Computed values

* rutile SnO2 (P42/mnm), vacancy on O's site, neutral: HSE06 (remark: a lower structure may have been missed; this charge state may not be the stable one) distance from the vacant site to Sn (the 2 nearest Sn) 2.00 Å, distance from the vacant site to Sn (the 3rd nearest Sn) 2.04 Å, distance from the vacant site to O (the nearest O) 2.63 Å